DFT results

| Formula | Space group | Theory | Remark | Energy of mixing ΔE_mix (reference states: In2AlPAs2 and In2GaPAs2, both in space group P3m1) [meV atom⁻¹] |
|---|---|---|---|---|
| In4AlGaP2As4 | No. 8 | PBEsol+D3 | doubtful: it includes the strain energy of another functional's geometry | 0.748 |